First-principles data

compound  system  theory  remark  result
reaction 1/2 [RhCl(CO)2]2(g) + 1/4 N2H4(g) → Rh(s) + 2 CO(g) + 1/4 N2(g) + HCl(g)  -  RPBE//rev-vdW-DF2  this method missed its lab check, putting depositions too far uphill  reaction free energy at 200 °C with each gas at 1 bar -0.28 eV
reaction of Mo(PF3)6 gas with 9 CH3OH gas to form solid molybdenum, 9 CO(g), 6 PH3(g) and 18 HF(g)  -  optB88-vdW//rev-vdW-DF2  this method missed its lab check, putting depositions too far uphill  reaction free energy at 400 °C with each gas at 1 bar -0.06 eV
reaction Ru(Me-amd)2(CO)2(g) + SiH4(g) → Ru(s) + SiH3N(C(CH3)(NCH3))(CH3)(g) + CH3NHCHCH2(g) + CH2NH(g) + 2 CO(g)  Me-amd: N,N'-dimethylacetamidinate  optB88-vdW//rev-vdW-DF2  this method missed its lab check, putting depositions too far uphill  reaction free energy at 300 °C with each gas at 1 bar -0.15 eV
reaction Co(Me-amd)2(g) + SiHCl3(g) → CoSi(s) + 2 CH3NCNCH3(g) + C2H4(g) + 3 HCl(g)  Me-amd: N,N'-dimethylacetamidinate  r2SCAN+rVV10//rev-vdW-DF2  this method missed its lab check, putting depositions too far uphill  reaction free energy at 400 °C with each gas at 1 bar -0.16 eV